dried amorphous SiO<sub>2</sub> surface exposing strained Si sites (free OH density 1.4 nm⁻²), bis(ethylcyclopentadienyl)ruthenium adsorbed on a full inhibitor layer of butanethiol (bound by BuSH → C4H9S* + H*; 0.7 per nm²), 1.45 nm² surface unit cell, gas-phase pressure of 10 Pa
functional: transition-state theory on r2SCAN+rVV10
remark: not checked against measurements; one patch of a glass that a learned potential made; the slab has a lower form; with estimated vibrations
log10(equilibrium coverage) of the molecularly adsorbed species at 250 °C, as a fraction of sites and with reactions neglected: -5.7

a-HfO<sub>2</sub> slab with 6.7 surface OH per nm², reaction HfCl4 → HfCl3* + Cl* at a full inhibitor layer of isopropanol (bound by iPrOH + OH* → C3H7O* + H2O; 5.0 per nm²), 1.19 nm² surface unit cell, gas-phase pressure of 10 Pa
functional: transition-state theory on HSE06-D3(BJ)//r2SCAN+rVV10
remark: not checked against measurements; from a constrained structure, not a true saddle; one patch of a glass that a learned potential made; with estimated vibrations
log10(k/s⁻¹) from the adsorbed state at 250 °C: -0.8

Ru (0001), bare, reaction [C2H5O]* + Ru(EtCp)(dmpd) → dmpd* + [C2H5O]Ru(EtCp) (Ru(EtCp)(dmpd) = (2,4-dimethylpentadienyl)(ethylcyclopentadienyl)ruthenium) at a full inhibitor layer of ethanol (bound by EtOH → C2H5O* + ½ H2; 5.7 per nm²), less one molecule per cell,, 1.57 nm² surface unit cell, gas-phase pressure of 10 Pa
functional: transition-state theory on rev-vdW-DF2//r2SCAN+rVV10
remark: not checked against measurements; from a constrained structure, not a true saddle; with estimated vibrations
log10(k/s⁻¹) from the adsorbed state at 250 °C: -18.5

W (110), bare, reaction C3H9Si* → CH3* + C2H6Si* at a full inhibitor layer of chlorotrimethylsilane (bound by SiMe3Cl → SiC3H9* + Cl*; 2.0 per nm²), 1.48 nm² supercell
functional: rev-vdW-DF2//r2SCAN+rVV10
remark: r2SCAN+rVV10 missed its lab check on layers' densities and losses
activation energy E<sub>a</sub>: 0.67 eV

Cu (111), bare, reaction [C7H8N]* + HfCl4 → Cl* + [C7H8N]HfCl3 at a full inhibitor layer of p-toluidine (bound by toluidine → C7H8N* + ½ H2; 4.0 per nm²), less one molecule per cell,, 1.48 nm² supercell
functional: optB88-vdW//r2SCAN+rVV10
remark: not checked against measurements; from a constrained structure, not a true saddle; the products lie above the transition state; the top may be a constrained point on the way into the layer
E<sub>TS</sub> relative to the separated reactants: 0.06 eV

bare TiN(100) slab, reaction EtI → I* + C2H5* (EtI = iodoethane), 1.16 nm² surface unit cell, gas-phase pressure of 10 Pa
functional: transition-state theory on optB88-vdW//r2SCAN+rVV10
remark: r2SCAN+rVV10 missed its lab check on sticking probabilities; no saddle was found
log10 of the forward rate per site in s⁻¹ at 250 °C, ignoring the reverse reaction: 4.3